Calculations on a shorted capacitor of polar (Pca21) ZrO2 (001) between RhAl(110) electrodes (8 cation planes thick, CsCl-type RhAl strained to fit the film, abrupt single-domain model, polarization counted from cubic fluorite, polarized from bottom to top, with one O moved from the film's outermost layer into the electrode at the bottom interface, one per 80 Å², neutral cell, planes counted from the interface that the polarization points away from) with r²SCAN+rVV10 (remark: not checked against measurements; the moved atom left the layer that it was put in) yield a layer-resolved density of states at E$_F$ for cation layer 7 of 0.0046 per eV per cation and a layer-resolved density of states at E$_F$ for cation layer 8 of 0.081 per eV per cation. With r²SCAN+rVV10, we obtain for a tetragonal P4mm PbZr$_{0.5}$Ti$_{0.5}$O$_3$(001) slab between two Co-terminated CoAl(001) contacts held at the same potential (17 cation planes thick, ending in (Zr,Ti)O2, ordered alloy, CsCl-type CoAl strained to fit the film, abrupt single-domain model, planes counted from the interface that the polarization points away from) (remark: not checked against measurements) a layer-resolved density of states at E$_F$ for cation layer 7 of 3.6e-06 per eV per cation, a layer-resolved density of states at E$_F$ for cation layer 8 of 3e-07 per eV per cation, a layer-resolved density of states at E$_F$ for cation layer 9 of 3.2e-07 per eV per cation, a layer-resolved density of states at E$_F$ for cation layer 10 of 5.2e-07 per eV per cation, a layer-resolved density of states at E$_F$ for cation layer 11 of 1.4e-06 per eV per cation and a layer-resolved density of states at E$_F$ for cation layer 12 of 1.1e-05 per eV per cation. Calculations on a zero-bias junction of w-Al$_{0.67}$Sc$_{0.33}$N(0001) with Ti-terminated TiN(111) on both sides (8 cation planes thick, ordered alloy with zigzag chains of the rarer cation, rock-salt TiN strained to fit the film, abrupt single-domain model, with Ta in place of the metal of the electrode's first plane at its top interface, polarized away from the top interface, planes counted from the interface that the polarization points away from) with r²SCAN+rVV10 (remark: not checked against measurements; the electrode is strained by up to 5.6%; an electrode reconstructed) yield a layer-resolved density of states at E$_F$ for cation layer 7 of 0.011 per eV per cation and a layer-resolved density of states at E$_F$ for cation layer 8 of 0.045 per eV per cation. Calculations on a ferroelectric Pca2_1 Hf$_{0.5}$Zr$_{0.5}$O$_2$(001) film sandwiched between W(110) electrodes under short-circuit conditions (8 cation planes thick, ordered alloy, bcc W strained to fit the film, abrupt single-domain model, polarization counted from cubic fluorite, with Mo in place of the metal of the electrode's first plane at its top interface, polarized toward the top interface, planes counted from the interface that the polarization points away from) with r²SCAN+rVV10 (remark: not checked against measurements) yield a layer-resolved density of states at E$_F$ for cation layer 7 of 0.010 per eV per cation and a layer-resolved density of states at E$_F$ for cation layer 8 of 0.19 per eV per cation. Calculations on a wurtzite-phase Al$_{0.67}$Sc$_{0.33}$N(0001) layer between two molybdenum (110) contacts held at the same potential (8 cation planes thick, ordered alloy with zigzag chains of the rarer cation, bcc Mo strained to fit the film, single domain, with Ti in place of the metal of the electrode's first plane at its top interface, polarized toward the top interface, planes counted from the interface that the polarization points away from) with r²SCAN+rVV10 (remark: not checked against measurements; an interface reacted) yield a layer-resolved density of states at E$_F$ for cation layer 7 of 0.017 per eV per cation and a layer-resolved density of states at E$_F$ for cation layer 8 of 0.077 per eV per cation. With r²SCAN+rVV10, we obtain for a zero-bias junction of w-GaN(0001) with N-terminated VN(111) on both sides (8 cation planes thick, rock-salt VN strained to fit the film, abrupt single-domain model, planes counted from the interface that the polarization points away from) (remark: not checked against measurements; an electrode reconstructed) a layer-resolved density of states at E$_F$ for cation layer 7 of 0.0040 per eV per cation and a layer-resolved density of states at E$_F$ for cation layer 8 of 0.023 per eV per cation. Calculations on a zero-bias junction of FE ZrO$_2$(001) (Pca2_1) with Ti-terminated TiN(111) on both sides (8 cation planes thick, rock-salt TiN strained to fit the film, abrupt single-domain model, polarization counted from cubic fluorite, with 1/2 O removed for each outermost cation at its top interface, polarized toward the top interface, planes counted from the interface that the polarization points away from) with r²SCAN+rVV10 (remark: not checked against measurements) yield a layer-resolved density of states at E$_F$ for cation layer 7 of 0.17 per eV per cation and a layer-resolved density of states at E$_F$ for cation layer 8 of 0.43 per eV per cation. Calculations on a zero-bias junction of w-Zn$_{0.67}$Mg$_{0.33}$O(0001) with C-terminated TiC(111) on both sides (8 cation planes thick, ordered alloy with zigzag chains of the rarer cation, rock-salt TiC strained to fit the film, single domain, planes counted from the interface that the polarization points away from) with r²SCAN+rVV10 (remark: not checked against measurements; the electrode is strained by up to 6.1%; an electrode reconstructed; an interface reacted) yield a layer-resolved density of states at E$_F$ for cation layer 7 of 0.0044 per eV per cation and a layer-resolved density of states at E$_F$ for cation layer 8 of 0.0080 per eV per cation.